With r2SCAN+D4, we obtain for a (0 1 0)-oriented surface of AsGa₄N₂P in Cm (8.8 Å thin film) (remark: doubtful: it includes the strain energy of another functional's geometry) a surface energy of 0.36 J/m².

Calculations on a (1 1 0)-oriented surface of CMoTi in I4₁md (7.5 Å thin film) with r2SCAN+SOC yield a surface energy of 2.92 J/m².

Calculations on B₄FeHf in Cmmm with r²SCAN yield a lattice constant a of 7.069 Å, a lattice constant b of 9.021 Å, a lattice constant c of 3.219 Å, a density of 8.981 g/cm³, a mean distance to the nearest neighbour of 1.893 Å and a shortest distance between two atoms of 1.667 Å.

With GGA-PBEsol, we obtain for the (101) surface of Ti5Co4Al in P4/mmm (11.3 Å film) a density of states within about 0.2 eV of the Fermi level of 1.054 states/eV per atom, a spin polarisation near the Fermi level of 10.19 % and a largest spin moment on one atom of 0.748 μB.

Calculations on a (010) film of NbPd2 (about 10 Å thick, with Pt for the outermost Pd) with LDA (VWN) yield a density of states within about 0.2 eV of the Fermi level of 0.905 states/eV per atom.

With rev-vdW-DF2, we obtain for a two-dimensional structure of Hf₃S₉TeZr₂ in Cm (2-layer-thick film) a calculated smallest direct gap of 0.233 eV.

Calculations on a Mg_Rh⁰ center (14-fold site) in MgRh₄Zr₃ in R3̄m (32-atom simulation cell) with HSE yield a density of states within about 0.4 eV of the Fermi level of 0.556 states/eV per atom.

Calculations on CoFe₄Ga in Cm with GGA-PBEsol (remark: doubtful: the cell and its end members may not have kept one structure) yield an energy of mixing from Co5Ga and Fe5Ga in the C2/m structure of -7.937 meV/atom.

With mBEEF, we obtain for a substitutional vanadium impurity at the Mg site in MgO (substituted fraction x = 1/27) a net spin moment of the cell of 3 μB and a largest spin moment on one atom of 2.666 μB.

With r²SCAN, we obtain for the (11-20) surface of SrAg2Zn in R-3m (4.5 Å film) a work function of 3.52 eV.

With HSE06@PBE, we obtain for Mg2CdZnTe4 in Cm a calculated widest gap near the Fermi level of 2.121 eV and a calculated gap between filled and empty levels of 2.121 eV.

With HSE03, we obtain for CoGe₃La in I4mm a calculated band gap of 0.00 eV. When it is measured, the band gap is 0 eV (a metal, no gap).

Calculations on Ba₂Bi₂SY₂ in I4/mmm with PET-OMat-S (machine-learned potential) yield a formation energy of -1.16 eV per atom.

With HSE, we obtain for the (11-20) surface of La2Rh in R-3m (6.4 Å film) a work function of 2.77 eV.

With PET-OMat-S (machine-learned potential), we obtain for the (110) surface of Mn2FeGe in F-43m (4.0 Å film) a surface energy of 1.88 J/m².

Calculations on BaP₃Pt₂ in P2₁/c with PET-OMat-S (machine-learned potential) yield a formation energy of -0.89 eV per atom.

Calculations on a Tiᵢ⁰ center in NbO₈Ti₃ in Pmm2 (24-atom simulation cell) with HSE yield a density of states within about 0.4 eV of the Fermi level of 0.340 states/eV per atom.

Calculations on a neutral H interstitial in MgZrTa2O8 in P2 (24-atom cell, from the pure elements) with GGA-PBEsol yield a formation energy of 1.56 eV.

With PET-OMat-S (machine-learned potential), we obtain for Cu₂Sc₃ in P4/mmm a volume of 18.7 Å³ per atom.

Calculations on a (0 1 0)-oriented surface of NiSc₃Zn₂ in Cmmm (13.7 Å thin film) with r²SCAN (remark: doubtful) yield a density of states within about 0.2 eV of the Fermi level of 0.703 states/eV per atom.

Calculations on CsZn2BO3Cl2 in R32 with GGA-PBEsol yield a shear modulus (Hill average) of 13.55 GPa, a Young's modulus (Hill average) of 36.06 GPa, an elastic constant C11 of 90.92 GPa, an elastic constant C12 of 39.07 GPa, an elastic constant C13 of 21.87 GPa and an elastic constant C33 of 30.55 GPa.

With HSE, we obtain for a V_O⁰ center (4-fold site) in O₆Sr₂TiZr in C2/m (relative to the pure elements, supercell of 30 atoms) (remark: doubtful: it includes the strain energy of another functional's geometry) a formation energy of 6.60 eV.

With vdW-DF2, we obtain for a Ru_Ir center in Ir₂TaZr in P4/mmm (substituted fraction x = 1/16) a density of states within about 0.4 eV of the Fermi level of 0.755 states/eV per atom.

With r²SCAN, we obtain for a Pb_Au center in delta-AuSn (substituted fraction x = 1/16) a density of states within about 0.4 eV of the Fermi level of 0.359 states/eV per atom.